{"formula": "Sr2CeO4", "sg": "Pbam", "xc": "TASK", "calculated bandgap energy [eV]": 2.77}
{"formula": "CuGa3As2Te2", "sg": "C2, No. 5", "case": "temperature: 600, bands: hse06, carriers: electrons, doping: 19", "xc": "strained cells' stresses (r2SCAN)", "longitudinal elastic modulus (AMSET input) [GPa]": 107}
{"formula": "Pd3Ge4", "sg": "R-3m, No. 166", "xc": "anisotropic Eliashberg theory in r2SCAN", "anisotropic Migdal–Eliashberg critical temperature Tc (r²SCAN, SOC-corrected where applicable) [K]": 5.8}
{"formula": "BaCu2S2", "sg": "Pnma", "xc": "DFT (r2SCAN)", "B0 [GPa]": 73}
{"formula": "As2OS2", "sg": "P-1, No. 2", "case": "orbitals: As O S", "xc": "r2SCAN+rVV10", "proportion of sulfur p states at the bottom of the conduction band of a free-standing single layer [%]": 32}
{"formula": "NbSb3O7", "sg": "P-1, No. 2", "xc": "r2SCAN+rVV10", "largest longitudinal-mode acousto-optic figure of merit [10⁻¹⁵ s³/kg]": 65.70, "maximum Brillouin figure of merit n⁷p²/(ρv) [10⁻⁹ m² s/kg]": 918.5, "orientation-averaged dn/dp [10⁻³ per GPa]": 29.79, "max. stress optical coefficient (SOC) [per TPa]": 27.74}
{"formula": "Ta2CrB2", "sg": "P4/mbm, No. 127", "xc": "the bands' velocities (r2SCAN, with PBEsol's spin-orbit correction)", "plasma energy ħω_p (r2SCAN) [eV]": 2.25}
{"formula": "Ag2BeSiTe4", "sg": "I-4, No. 82", "case": "temperature: 300", "xc": "DFT (PBEsol)", "PBEsol phonon thermal conductivity in the c direction at room temperature from the Boltzmann transport equation [W m⁻¹ K⁻¹]": 1.90}